DFT results

compound; system; theory; remark; projection of the CBM state onto Ti [%]; CBM spin splitting (minority − majority) [eV]
GaN (hexagonal, P63mc) with 6.25% Ti occupancy on the Ga site (2.7×10²¹ cm⁻³); periodic array of neutral dopants, at the undoped r2SCAN lattice, site symmetry m, no spin-orbit coupling; TASK on r²SCAN geometries; "not checked against measurements; another form is close in energy, and other methods may prefer it; dopant states pin the Fermi level, so the carrier count is an estimate"; 0.8; 0.032